[GGA-PBEsol] KTlZn2As2 in P-3m1, #164, using the KTlZn2P2 cell parameters (remark: doubtful: the gap is so narrow that the bands may be inverted): CBM effective mass = 0.28 m_e
[HSE06+D3(BJ)] Lu2CCl2 in P-3m1, #164, using the Sc2CCl2 cell parameters: CBM effective mass = 0.34 m_e
[optB88-vdW] Mg2Ta2O7 in C2/m, #12: CBM effective mass = 1.74 m_e
[GGA-PBEsol] Ga2SbP in Pmc21, on the lattice of Ga2AsP (remark: doubtful: the gap is so narrow that the bands may be inverted): CBM effective mass = 0.23 m_e
[HSE06+D3(BJ)] C26H12F6P2S4 in P-1, #2 (remark: doubtful): CBM effective mass = 3.75 m_e
[PBEsol+D3(BJ)] silver zinc phosphate (AgZnPO4) in I-4, #82: CBM effective mass = 0.50 m_e
[DFT-LDA] MgTe2O5 in C2/c: CBM effective mass = 0.57 m_e
[HLE17] CsCdIrCl6 in P312, #149, using the CsMgIrCl6 cell parameters (remark: doubtful): CBM effective mass = 4.91 m_e
[HISS+SOC] C16H12N2O8PtS4 in P-1, #2: CBM effective mass = 1.31 m_e
[GGA-PBEsol] InGaAl8As4P6 in Pm, #6, -0.75% isotropic strain within the (001) plane (remark: doubtful): CBM effective mass = 0.34 m_e
[r²SCAN+D3(BJ)] PbIn2O4 in Fd-3m, #227: CBM effective mass = 1.22 m_e
[rVV10] C22H24S2 in P-1, at 1.5 GPa: CBM effective mass = 4.57 m_e
[optPBE-vdW] C6H4ClN3 in P-1, #2, pressure: 0.5 GPa (remark: doubtful): CBM effective mass = 3.77 m_e
[rVV10] C6H11NO2 in Pna2_1, #33, pressure: 8 GPa: CBM effective mass = 1.88 m_e
[r²SCAN+rVV10] SnPbCd2Br4I4 in P-1, +1.5% biaxial strain in the (100) plane: CBM effective mass = 0.37 m_e
[GGA-PBEsol] Cs2MnF5 in P4/mmm, #123, +1.5% (001) biaxial strain, out-of-plane dimension fixed (remark: not the ground state; doubtful: the gap is so narrow that the bands may be inverted): CBM effective mass = 3.57 m_e